{"compound": "tetragonal Cr4MnFe2", "space_group": "I4/mmm", "method": "DFT (r2SCAN)", "V/N [Å³ per atom]": 12.9}
{"compound": "zavaritskite (BiOF)", "space_group": "P4/nmm", "system": "(001) slab", "method": "DFT (r2SCAN)", "surface energy γ [J/m^2]": 0.19}
{"compound": "monoclinic In2W2O5", "space_group": "P21/c", "method": "DFT (r2SCAN)", "remark": "the magnetic order is undecided", "magnetic moment [μB/atom]": 0.02}
{"compound": "triclinic Sc2SnO5", "space_group": "P-1", "system": "treated as non-magnetic", "method": "DFT (r2SCAN)", "ρ [g cm⁻³]": 5.11, "E_coh [eV atom⁻¹]": 6.25}
{"compound": "orthorhombic CuPCl", "space_group": "Cmcm", "method": "r2SCAN+rVV10", "enthalpy of formation [eV atom⁻¹]": -0.46}
{"compound": "Y2CuHfO6", "space_group": "P4/mmm", "method": "DFT (r2SCAN)", "computed electronic band gap [eV]": 0.00}
{"compound": "monoclinic Ag3ZnO2", "space_group": "P21/m", "method": "DFT (r2SCAN)", "computed electronic band gap [eV]": 0.00}
{"compound": "trigonal SrFe4O7", "space_group": "P-31c", "system": "couplings: orders-hse06, transition: Néel, kelvin: 300", "method": "UppASD on a fit to orders in HSE06", "frequency at the top of the magnon spectrum at 300 K [THz]": 28.3, "highest-energy magnon linewidth at 300 K [THz]": 1.3, "Néel temperature TN adopted in atomistic spin dynamics (ASD) [K]": 1043}
{"compound": "hexagonal YMg3N3", "space_group": "P63/mmc", "method": "DFT (r2SCAN)", "enthalpy of formation [eV atom⁻¹]": -1.17}
{"compound": "hexagonal Mn2Ga2C", "space_group": "P63/mmc", "system": "j: 0.38, double counting: fixed, bands: r2scan, kelvin: 600", "method": "r2SCAN+DMFT at 600 K with J = 0.38 eV and a fixed double counting", "magnetic-ion contribution to the states at the poorer edge of the DMFT gap (0 if there is no gap or a wide band sets it) [%]": 0.00}
{"compound": "Cu2Au4O3", "space_group": "C2", "method": "DFT (r2SCAN)", "ρ [g cm⁻³]": 13.43, "decomposition energy (negative if stable) [meV per atom]": 44, "E_coh [eV atom⁻¹]": 3.68, "density of states at the Fermi energy [per eV per atom]": 0.28}
{"compound": "NbSn2", "space_group": "Fddd", "system": "no spin", "method": "DFT (r2SCAN)", "ρ [g cm⁻³]": 8.12, "E_coh [eV atom⁻¹]": 4.43, "density of states at the Fermi energy [per eV per atom]": 0.535, "lab value": "NbSn2 (Fddd): density 8.08 g/cm³"}